Simulation summary

Crystal; Case; Theory; Remark; Shortest bond length W-W [Å]; Longest bond length W-W [Å]; Bond length W-N (to the adsorbate) [Å]; Bond length W-C (to the adsorbate) [Å]
pristine W(110); "surface W atom (bonded to 10 W, and to N and C of the adsorbate; 0.1 Å above the adsorbate-free surface's top heavy atom) beside reacted SiH2(NEt2)2 (split into C8H21N2Si (on W) and H (on W)), coverage 0.67 per nm²"; r2SCAN+rVV10; other products may be lower; 2.74; 3.19; 2.21; 2.35